{"compound": "AlLaP2O6", "space_group": "R-3m, #166", "method": "r2SCAN", "remark": "doubtful", "hole mass (harmonic mean over directions) [m_e]": 1.980}
{"compound": "C12O12Ru4S4", "space_group": "I-43m", "system": "at 3 GPa", "method": "rVV10", "remark": "doubtful", "hole mass (harmonic mean over directions) [m_e]": 4.002}
{"compound": "pseudobrookite Ti2MgO5", "system": "+1.8% [010]/[100] shear strain", "method": "GFN1-xTB (tight binding)", "hole mass (harmonic mean over directions) [m_e]": 0.766, "energy relative to the unstrained cell [meV/atom]": 0.647, "shear stress [GPa]": 1.157}
{"compound": "ZnSnSSe", "space_group": "P63mc", "method": "r2SCAN+rVV10", "hole mass (harmonic mean over directions) [m_e]": 0.576}
{"compound": "SnRhTiLi", "space_group": "F-43m, #216", "method": "r2SCAN", "remark": "doubtful", "hole mass (harmonic mean over directions) [m_e]": 0.925}
{"compound": "Sn2HfS5Se", "space_group": "Cm, #8", "system": "P = 0.5 GPa", "method": "LDA", "remark": "doubtful", "hole mass (harmonic mean over directions) [m_e]": 0.405}
{"compound": "LuHBrI", "space_group": "P3m1, #156", "method": "optPBE-vdW", "hole mass (harmonic mean over directions) [m_e]": 1.375}
{"compound": "Pb3CaGe2O8", "space_group": "C2, #5", "system": "under uniaxial strain of -0.5% in the [010] direction", "method": "r2SCAN", "remark": "doubtful", "hole mass (harmonic mean over directions) [m_e]": 1.884}
{"compound": "C4H12F4O2Se2Sn2", "space_group": "P-1, #2", "system": "+2.4% axial strain along [100] at fixed cross-section", "method": "r2SCAN+D3(BJ)", "hole mass (harmonic mean over directions) [m_e]": 2.313}
{"compound": "GaCaAsO", "space_group": "P63mc, #186", "system": "+2.25% [0001]/[1-100] shear strain", "method": "PBEsol", "hole mass (harmonic mean over directions) [m_e]": 0.210, "energy relative to the unstrained cell [meV/atom]": 0.901, "shear stress [GPa]": 0.688}
{"compound": "PbTl2HgBr4", "space_group": "C2/m, #12", "system": "-1.5% biaxial strain in (100), no Poisson relaxation", "method": "GLLB-SC", "hole mass (harmonic mean over directions) [m_e]": 0.539}
{"compound": "ZrHfZn2N4", "space_group": "P2/m, #10", "method": "HSE06", "remark": "doubtful", "hole mass (harmonic mean over directions) [m_e]": 0.569}
{"compound": "Al3GaP3As", "space_group": "Pm, #6", "method": "rSCAN", "hole mass (harmonic mean over directions) [m_e]": 0.317}
{"compound": "C6Br6", "space_group": "P21/c, #14", "method": "BEEF-vdW", "hole mass (harmonic mean over directions) [m_e]": 2.422}
{"compound": "CdPbSe2", "space_group": "P3m1, #156", "system": "P = 4 GPa", "method": "TM", "hole mass (harmonic mean over directions) [m_e]": 0.833}
{"compound": "CuNCO", "space_group": "Cm", "system": "+1.2% uniaxial strain along [010]", "method": "LDA", "remark": "doubtful", "hole mass (harmonic mean over directions) [m_e]": 3.401}